DFT results

At the PET-OMat-S (machine-learned potential) level, NbV2Si6 [C222] shows a volume of 14 Å³ per atom.